Simulation summary

1. C6 Ta5 Zr1 in P-3m1, no. 164, uniaxial strain ∥ [11-20]: -1%: DFT (PBEsol) volume 11.1 Å³/atom
2. stannite-type Cu2CdSnS4: DFT (PBEsol) volume 20.7 Å³/atom
3. Br4 Cd2 F2 Zn1 in P4/mmm, no. 123: DFT-LDA volume 26.3 Å³/atom
4. Al1 B2 Sb3 in Imm2, no. 44: r2SCAN meta-GGA hole mass (harmonic mean over directions) 0.179 m_e, shear modulus (Hill average) 59.20 GPa, Young's modulus (Hill average) 143.0 GPa, Poisson's ratio (Hill average) 0.208, Vickers hardness (empirical estimate) 8.939 GPa
5. ordered In0.25Ga0.75Te0.5Se0.5 in P3m1, no. 156, ε_biax = -2.4% in the (0001) plane, all other strains zero: vdW-DF-cx energy relative to the unstrained cell 10.60 meV/atom, mean in-plane stress, positive in tension -2.595 GPa
6. CoFe in Cmmm: WC density of states within about 0.2 eV of the Fermi level 0.914 states/eV per atom, mean Fermi velocity 3.592 10⁵ m/s, spin polarisation near the Fermi level -57.89 %, largest spin moment on one atom 2.514 μB; vs observed: CoFe (ordered CsCl type, Pm-3m): ordered moment 3.05 μB (for Fe, approximate)
7. Al2 Fe1 La3 O9 in P4/mmm, no. 123, at 12 GPa: revPBE (remark: doubtful: the k-mesh, or the interpolation on it, may be too coarse) largest spin moment on one atom 1.947 μB
8. Al3 Mo1 Ni3 Ti1 in R3m, no. 160: DFT (PBEsol) density 6.361 g/cm³, mean distance to the nearest neighbour 2.462 Å, lattice constant a 4.134 Å, lattice constant c 21.21 Å, mean distance from the Mo site to its 14 nearest neighbours 2.756 Å